S<sub>4</sub>N<sub>4</sub> (tetrasulfur tetranitride) [I-4m2, no. 119] was studied in r2SCAN+D4, where its formation energy per atom equals 0.59 eV/atom. In the lab, S4N4 (monoclinic, P21/c) shows a formation enthalpy of 460 kJ/mol (298 K).